Computed values

According to r²SCAN, an In atom (bonded to 5 O; 4.00 Å from the defect) at an O vacancy holding one H (charge +1; as H on metal; the missing O was bonded to 1 In, 1 Ga and 1 Zn; nearest metals Ga at 1.7 Å, In at 2.3 Å, Zn at 2.4 Å, In at 3.3 Å and Zn at 3.3 Å) in non-crystalline In–Ga–Zn oxide with [In]:[Ga]:[Zn] = 2:1:2 (remark: such values missed their lab check, which had only other elements; a learned potential made the glass) has a C_Q(¹¹⁵In) of 179 MHz and an EFG tensor asymmetry of 0.18.
At the finite-field PBEsol level, those unreacted Si-H bonds that were held in place (3 per cell) around the step O-H* + HfCl4 → O-HfCl3* + HCl on Si(100)-(2×1), with one OH and one H on each dimer, and every OH on the same side of the row (1.2 nm² cell) (remark: not checked against measurements; each bond is taken as a local mode) shows a total stretching-mode intensity I_IR before the reaction step (surface-normal field) of 43 km/mol.
According to harmonic transition-state theory on rev-vdW-DF2, the reaction AlH3(N(CH3)3)* → AlH3* + N(CH3)3* on Al-terminated θ-CuAl2(001) precovered with 1.1 iPr-amd per nm² (1.83 nm² cell, iPr-amd: N,N'-diisopropylacetamidinate) (remark: this method missed its lab check on clean surfaces' barriers; may be too fast, as any rise to the separated fragments isn't counted) has a log10 of the forward rate coefficient in s⁻¹ at 200 °C of 6.3, a log10 of the forward rate coefficient in s⁻¹ at 300 °C of 7.6, a log10 of the forward rate coefficient in s⁻¹ at 400 °C of 8.5 and a base-10 logarithm of the reaction probability per incident gas molecule at 300 °C, if not blocked by the layer of 0.0.
According to HSE06 (partly with r2SCAN force constants) + T-matrix and Boltzmann transport, Ir on C's site in C (Fd-3m) (charge -1, no free-carrier scattering, 1e20 defects/cm³) (remark: the same calculation in r2SCAN missed its lab check on dopants that give free carriers; from a small supercell, whose images affect the defect strongly; the force constants are rough) has a lattice thermal conductivity at 300 K with defect scattering from the mass difference only of 520 W/(m·K) and a lattice thermal conductivity κ_L at 300 K including only the force-constant perturbation of the defect of 607 W/(m·K).
According to r2SCAN+rVV10, an N atom (bonded to 2 H and C, and to Hf of the surface; donating an H bond to O) of intact adsorbed aniline on hydroxylated monoclinic HfO2(-111) slab carrying 2.3 terminal OH groups, 2.3 bridging OH groups and 2.3 H2O molecules per square nanometer of surface (coverage 0.76 per nm²) has a shortest N–H bond length of 1.01 angstrom, a maximum bond distance r_max(N–H) of 1.02 angstrom, a bonded N–C distance of 1.42 angstrom, a N(adsorbate)-Hf(surface) bond distance of 2.46 angstrom, a H···O hydrogen-bond length (as donor) of 2.15 angstrom and a z coordinate relative to the highest non-hydrogen atom of the slab without adsorbate of 0.5 angstrom.
At the r2SCAN+rVV10 on rescaled r2SCAN geometries level, the V_Si–S complex in Mo3Si (Pm-3n) (S next to 12 Mo, including the vacancy's formation, S taken from H2S with release of H2, removed Si referred to the pure element) (remark: not checked against measurements) shows a solution energy E_sol excluding zero-point energy of 2.56 eV and a zero-point-corrected dissolution energy (zero-point term from r²SCAN) of 2.45 eV.
At the r²SCAN level, Mg-doped BAs (F-43m, 6.25% of B sites substituted, 2.3×10²¹ cm⁻³) (periodic array of neutral dopants, at the undoped r2SCAN lattice) (remark: not checked against measurements) shows a change in Fermi level penetration into the valence band caused by the spin–orbit interaction (undoped host, rigid-band model, matched hole concentration) of 0.065 eV.
According to PBE0-D3(BJ)//ωB97X-D3(BJ), the gas-phase reaction MoO2F2 + CH3CH(CH3)OH → MoO2(CH3CH(CH3)O)F + HF (remark: the same calculation in ωB97M-V missed its lab check on transition metals' reaction enthalpies) has a ΔH_rxn at 298 K of -6.1 kJ/mol.
At the HSE06-D3(BJ)//r2SCAN+rVV10 level, the etch step (*O)2SiF2 + COF2(g) → (*O)SiF3 + *OCOF (COF2 breaking the Si-O back bond; once the site has reacted with 1 HF) on SiO2 (amorphous, F coverage 4.1 nm⁻²) (at the Si that starts bonded to F at 1.56, F at 1.57, O at 1.60 and O at 1.60 Å, whose 1.60 Å bond breaks, 1.45 nm² cell) (remark: r2SCAN+rVV10 missed its lab check on barriers; one patch of a glass that a learned potential made; one site of one small amorphous model; the surface is metastable, as it has a lower form) shows an E(TS) − E(adsorbed reactants) of 2.12 eV, a TS energy relative to isolated reactants of 1.78 eV, an E_a,rev of 2.29 eV and a largest energy rise from any state to a later one on the reaction profile (overall barrier) of 2.12 eV.
According to optB86b-vdW on r2SCAN geometries, solute Cd atoms in NiSi2 (Fm-3m) (rich limits set by the pure elements or spontaneous vacancies, ignoring other compounds) (remark: not checked against measurements) has an activation energy for interstitial diffusion at equilibrium under Ni-rich conditions, referenced to the most stable site of 5.93 eV and an activation energy for interstitial diffusion at equilibrium under Si-rich conditions, referenced to the most stable site of 5.44 eV.
According to harmonic transition-state theory on optB88-vdW//rev-vdW-DF2, the reaction Ru(C2H5)Cp(CO)2* → RuCp(CO)2* + C2H5* on Ru(10-15) precovered with 11.8 H per nm² (1.69 nm² cell) (remark: the same calculation in rev-vdW-DF2 missed its lab check on clean surfaces' barriers; may be too fast, as any rise to the separated fragments isn't counted) has a log10 of the forward rate coefficient in s⁻¹ at 200 °C of 7.4, a log10 of the forward rate coefficient in s⁻¹ at 300 °C of 8.3, a log10 of the forward rate coefficient in s⁻¹ at 400 °C of 8.9 and a base-10 logarithm of the reaction probability per incident gas molecule at 300 °C, if not blocked by the layer of 0.0.
According to r²SCAN, a regular Zr-O bond near the interface of orthorhombic Hf0.5Zr0.5O2(100) on amorphous SiO2 (0.6 Å into the orthorhombic Hf0.5Zr0.5O2 from interface 1, total charge 0, reaction: Zr-O + H2 → Zr-H + H-O) (remark: one path at one site in one model; only H's modes are counted, with one too many at the saddle; not checked against measurements) has a zero-point vibrational energy (ZPVE) correction to the forward barrier height, with H of 0.076 eV, a ZPE correction to the forward barrier (D) of 0.054 eV, a ZPVE correction to the reverse reaction barrier with H of -0.093 eV, a ZPVE correction to the reverse reaction barrier with D of -0.066 eV, a change in reaction energy due to zero-point energy, for hydrogen of 0.169 eV and a ZPE correction to the reaction energy (D) of 0.119 eV.